First-principles data

r2SCAN run on Na₂ZrSiO₅ in P4/nmm finished: density ρ = 3.59 g/cm3, energy of cohesion = 5.90 eV/atom [measured: Na2ZrSiO5 (orthorhombic): density = 3.605 g/cm³]
r2SCAN run on cadmium disulfate in C2/c finished: density ρ = 3.30 g/cm3, energy above the convex hull of competing phases = 11 meV atom⁻¹, energy of cohesion = 4.09 eV/atom
PBE run on Mg3Nb6O11 in P-3m1, no spin finished: density ρ = 5.55 g/cm3, energy of cohesion = 6.47 eV/atom
r2SCAN run on Na₂CuAs in Cmcm finished: density ρ = 3.70 g/cm3, energy above the convex hull of competing phases = -30 meV atom⁻¹, energy of cohesion = 2.70 eV/atom